Formula	System	Method	Remark	Infrared intensity per cell for polarization perpendicular to the surface [km/mol]
Si(001)-2×1 with all other surface sites capped by H	band of the bend of GeH bonded to Ge and Si (the lower in wavenumber of 2 such; one mode per cell) at the reacting site after the step GeH3* → GeH* + H2(g) (at the two atoms of one dimer (Ge-GeH3 and Ge-H)), 2.4 nm² cell	r2SCAN+rVV10	not checked against measurements; this method's intensities are noisy on Si and Ge, and weak ones by twofold or more; the product may have lower forms	0.1